At the HSE06 + one-dimensional multiphonon theory level, nitrogen at a substitutional site paired with interstitial carbon in diamond cubic Si [Fd-3m, No. 227] (net spin 0 μB at charge +1 and 1 μB at charge 0) (remark: the carrier changes its orbital on the way; such values missed their lab check badly, and real capture can be far faster) shows a σp (direct multiphonon, 300 K, q = 0) of 2.3e-15 cm², a σp (direct multiphonon, 150 K, q = 0) of 1.7e-15 cm², a σp (direct multiphonon, 450 K, q = 0) of 2.7e-15 cm², a hole capture coefficient Cp at 300 K by direct multiphonon capture, initial charge state 0 of 3.5e-08 cm³/s and an Ea(σp) near 300 K, q = 0 before capture of 0.01 eV.
According to DD-r2SCAN + one-dimensional multiphonon theory with HSE06 coupling, vanadium substituting for tin in tetragonal rutile SnO2 (net spin 0 μB at charge +1 and 1 μB at charge 0) (remark: other routes probably dominate; depends on where the coupling is taken; such values missed their lab check badly, and real capture can be far faster) has a direct multiphonon electron capture cross-section at 300 K, charge state +1 of 1.9e-19 cm².
At the DD-r2SCAN + one-dimensional multiphonon theory with HSE06 coupling level, C on Si's site next to P on Si's site in 4H-SiC [P63mc] (on the quasi-cubic site of Si and the quasi-cubic site of Si, net spin 0 μB at charge +1 and 1 μB at charge 0) (remark: one charge is never the lowest (negative U); from an extrapolated curve; other routes probably dominate; such values missed their lab check badly, and real capture can be far faster) shows a direct multiphonon electron capture cross-section at 300 K, charge state +1 of 1.9e-16 cm².
At the r2SCAN + one-dimensional multiphonon theory with HSE06 coupling level, Tc on Ti's site in rutile TiO2 [P42/mnm] (net spin 2 μB at charge +1 and 3 μB at charge 0) (remark: depends on the cell's size; the host also self-traps holes; from an extrapolated curve; depends on where the coupling is taken; such values missed their lab check badly, and real capture can be far faster) shows a σp (direct multiphonon, 300 K, q = 0) of 6.8e-19 cm².
According to HISS + one-dimensional multiphonon theory with HSE06 coupling, interstitial hydrogen in cubic Y2O3 [Ia-3, No. 206] (net spin 1 μB at charge 0 and 0 μB at charge -1, in a metastable form at charge 0) (remark: one charge is never the lowest (negative U); the host also self-traps holes; such values missed their lab check badly, and real capture can be far faster) has a σp (direct multiphonon, 300 K, q = -1) of 2.1e-15 cm².
According to HSE06 + one-dimensional multiphonon theory, La on Hf's site in HfZrO4 [Pc] (net spin 2 μB at charge +1 and 1 μB at charge 0) (remark: the same atoms are lower as another defect; the host also self-traps holes; from an extrapolated curve; near or past the s-wave limit, so it only shows fast capture; such values missed their lab check badly, and real capture can be far faster) has a σp (direct multiphonon, 300 K, q = 0) of 6.2e-15 cm², a σp (direct multiphonon, 450 K, q = 0) of 6.7e-15 cm², a hole capture coefficient Cp at 300 K by direct multiphonon capture, initial charge state 0 of 4.6e-08 cm³/s and an Ea(σp) near 300 K, q = 0 before capture of 0.01 eV.
At the HISS + one-dimensional multiphonon theory with HSE06 coupling level, oxygen substituting for arsenic paired with interstitial hydrogen in zinc blende GaAs (net spin 1 μB at charge +1 and 0 μB at charge 0, in a metastable form at charge 0) (remark: one charge is never the lowest (negative U); it has rearranged away from the named sites; one vibration describes it poorly; such values missed their lab check badly, and real capture can be far faster) shows a σp (direct multiphonon, 300 K, q = 0) of 4.9e-15 cm².
According to r2SCAN + one-dimensional multiphonon theory with HSE06 coupling, antimony substituting for zirconium in monoclinic ZrO2 [P2_1/c, No. 14] (net spin 0 μB at charge +1 and 1 μB at charge 0) (remark: one charge is never the lowest (negative U); the host also self-traps holes; such values missed their lab check badly, and real capture can be far faster) has a σp (direct multiphonon, 300 K, q = 0) of 1.1e-20 cm².
According to HISS + one-dimensional multiphonon theory with HSE06 coupling, B on Si's site next to interstitial Cu in α-quartz SiO2 [P3221] (net spin 0 μB at charge 0 and 1 μB at charge -1) (remark: one charge is never the lowest (negative U); from an extrapolated curve; such values missed their lab check badly, and real capture can be far faster) has a direct multiphonon electron capture cross-section at 300 K, charge state 0 of 2.7e-18 cm².
According to HISS + one-dimensional multiphonon theory with HSE06 coupling, C on O's site next to a vacancy of O in β-Ga2O3 [C2/m] (on the O site with 3 Ga neighbours at a mean 1.91 Å and the O site with 4 Ga neighbours at a mean 2.01 Å, net spin 1 μB at charge +1 and 0 μB at charge 0, in a metastable form at charge +1) (remark: one charge is never the lowest (negative U); the host also self-traps holes; from an extrapolated curve; such values missed their lab check badly, and real capture can be far faster) has a σp (direct multiphonon, 300 K, q = 0) of 1e-21 cm².
At the HISS + one-dimensional multiphonon theory with HSE06 coupling level, arsenic substituting for aluminum in alpha-Al2O3 (net spin 1 μB at charge +1 and 0 μB at charge 0) (remark: one charge is never the lowest (negative U); such values missed their lab check badly, and real capture can be far faster) shows a σp (direct multiphonon, 300 K, q = 0) of 6e-23 cm².
At the r2SCAN + one-dimensional multiphonon theory with HSE06 coupling level, N on O's site next to Sn on In's site in InGaZnO4 [P2/m] (with its cations ordered, on the In site with 6 O neighbours at a mean 2.19 Å and the O site with 1 Ga + 3 In neighbours at a mean 2.15 Å, net spin 1 μB at charge +1 and 0 μB at charge 0) (remark: the pair isn't bound at some charges; from an extrapolated curve; such values missed their lab check badly, and real capture can be far faster) shows a σp (direct multiphonon, 300 K, q = 0) of 3.8e-17 cm².
At the HISS + one-dimensional multiphonon theory with HSE06 coupling level, interstitial W in monoclinic HfO2 [P21/c] (net spin 0 μB at charge 0 and 1 μB at charge -1) (remark: the spin is unsure; a lower electronic state was found; such values missed their lab check badly, and real capture can be far faster) shows a direct multiphonon electron capture cross-section at 300 K, charge state 0 of 1.7e-17 cm².
According to HSE06 + one-dimensional multiphonon theory, nitrogen substituting for oxygen in zircon-type ZrSiO4 (net spin 1 μB at charge +2 and 0 μB at charge +1, in a metastable form at charge +2) (remark: one charge is never the lowest (negative U); the same atoms are lower as another defect; such values missed their lab check badly, and real capture can be far faster) has a σp (direct multiphonon, 300 K, q = +1) of 2.6e-18 cm², a σp (direct multiphonon, 150 K, q = +1) of 2.1e-19 cm², a σp (direct multiphonon, 450 K, q = +1) of 7.7e-18 cm², a hole capture coefficient Cp at 300 K by direct multiphonon capture, initial charge state +1 of 1.5e-11 cm³/s and an Ea(σp) near 300 K, q = +1 before capture of 0.08 eV.
At the r2SCAN + one-dimensional multiphonon theory with HSE06 coupling level, interstitial hydrogen paired with an oxygen interstitial in bixbyite In2O3 (net spin 1 μB at charge 0 and 0 μB at charge -1) (remark: one charge is never the lowest (negative U); the host also self-traps holes; from an extrapolated curve; near or past the s-wave limit, so it only shows fast capture; such values missed their lab check badly, and real capture can be far faster) shows a σp (direct multiphonon, 300 K, q = -1) of 4.1e-13 cm².
According to DD-r2SCAN + one-dimensional multiphonon theory with HSE06 coupling, tin substituting for gallium paired with interstitial hydrogen in wurtzite GaN (net spin 1 μB at charge +1 and 0 μB at charge 0, in a metastable form at charge +1) (remark: one charge is never the lowest (negative U); from an extrapolated curve; other routes probably dominate; such values missed their lab check badly, and real capture can be far faster) has a direct multiphonon electron capture cross-section at 300 K, charge state +1 of 6.8e-16 cm².
According to DD-r2SCAN + one-dimensional multiphonon theory with HSE06 coupling, iron substituting for germanium in rutile GeO2 [P4_2/mnm, No. 136] (net spin 4 μB at charge 0 and 5 μB at charge -1, in a metastable form at charge 0) (remark: from an extrapolated curve; other routes probably dominate; such values missed their lab check badly, and real capture can be far faster) has a σp (direct multiphonon, 300 K, q = -1) of 2.3e-21 cm².
According to DD-r2SCAN + one-dimensional multiphonon theory with HSE06 coupling, an aluminum antisite on the nitrogen site in wurtzite AlN (net spin 2 μB at charge 0 and 1 μB at charge -1) (remark: from an extrapolated curve; depends on where the coupling is taken; such values missed their lab check badly, and real capture can be far faster) has a direct multiphonon electron capture cross-section at 300 K, charge state 0 of 1e-21 cm².
According to HSE06 + one-dimensional multiphonon theory, carbon substituting for silicon paired with hafnium substituting for silicon in β-Si3N4 (net spin 0 μB at charge -2 and 1 μB at charge -3) (remark: it has rearranged away from the named sites; the repulsion is overstated; such values missed their lab check badly, and real capture can be far faster) has a direct multiphonon electron capture cross-section at 300 K, charge state -2 of 4.8e-20 cm², a direct multiphonon electron capture cross-section at 150 K, charge state -2 of 1.5e-21 cm², a direct multiphonon electron capture cross-section at 450 K, charge state -2 of 2.5e-19 cm², an electron capture coefficient Cn at 300 K by direct multiphonon capture, initial charge state -2 of 6.7e-13 cm³/s and a local Arrhenius activation energy of the electron-capture cross-section σn at about 300 K, trap charge -2 before capture of 0.11 eV.